ωB97X-D3(BJ) gives gaseous Zr(NCO)(NMe2)3⁻ (doublet, anion of: tris(dimethylamido)(isocyanato)zirconium) a Hirshfeld spin population on each dimethylamido ligand of 0.06.